When Mn2/H-Si(111), with one H on every top Si atom (lowest-energy structure found, surface reactions included) is calculated with r2SCAN+rVV10 (remark: it reacts with the surface, and a lower structure may well be missing; its magnetic state differs between methods), the shortest Mn-Mn distance in the cluster is 2.76 Å, the shortest distance to a surface H atom is 1.65 Å, the net Hirshfeld spin moment of the cluster is 0.2 Bohr magnetons and the adhesion energy relative to the free cluster frozen in its supported geometry (positive = bound) is 2.88 eV. We ran PBEsol on cluster of 2 Mn atoms on Ti(0001) (lowest-energy flat-lying configuration) (remark: includes a change of the slab's own moment; the program warned about an electronic state; the slab's magnetism may be an artefact; its magnetic state differs between methods) and found that its shortest Mn-Mn distance in the cluster is 2.46 Å, its shortest distance to a surface Ti atom is 2.21 Å, its net Hirshfeld spin moment of the cluster is 4.0 Bohr magnetons and its adhesion energy relative to the free cluster frozen in its supported geometry (positive = bound) is 6.56 eV.